Formula  Symmetry  System  Functional  Electron affinity (EA) [eV]  experimental value
(100) InSbSe₃ surface  Pnma  5.0 Å film  PBEsol+D3(BJ)  4.86  -
(010) Cs₂TlAs surface  Amm2  11.2 Å film  HLE16  1.40  -
(110) La₂AuP₂O surface  C2/m  8.0 Å film  HSEsol+SOC  2.45  -
Ge6SnSe8  -  As substituting for Se (site 4 of 4) in a sheet, 1 in 16  DFT-PBEsol  4.94  -
NaSbS2  -  (001) film, about 11 Å thick, with Ag for the outermost Na  optB86b-vdW  4.84  -
(11-20) KAcSeTe surface  R3m  7.0 Å film  HSE12  2.17  -
α-cristobalite SiO2  P41212  (101) surface, 12.3 Å film  DFT-r2SCAN  2.29  SiO2 (amorphous): electron affinity = 0.9 eV (300 K, approximate)
Na4InBr5  I4/m  (110) surface, 13.5 Å film  N12  1.63  -
(11-20) SrCu₂Se₂ surface  P-3m1  8.2 Å film  DFT-HSE06  2.47  -
SnSi3  Imm2  (010) surface, 6.6 Å film, hydrogen-capped  DFT-PBEsol  3.82  -
alpha-TeVO4  P21/c  (001) surface, 18.1 Å film  optPBE-vdW  4.53  -
(010) Rb₂HOBr surface  P2₁/m  11.0 Å film  HISS  1.09  -
(010) Ba₃MgGe₂ surface  Ibam  23.0 Å film  LAK  1.81  -
(11-20) Ca₂MgO₃ surface  P-3m1  6.5 Å film  rev-vdW-DF2  2.05  -
(100) Pb₃SnSe₄ surface  I4/mmm  12.1 Å film  HISS  3.23  -
(101) scheelite scandium vanadate surface  -  13.2 Å film  HISS  3.27  -